Calculated properties

sinoite (disilicon dinitride oxide), neutral Si vacancy (V<sub>Si</sub>), periodic cell with 30 atoms; DFT-r2SCAN; mean outward shift of the defect site's first shell of neighbours: 0.138 Å; largest shift of a host atom: 0.365 Å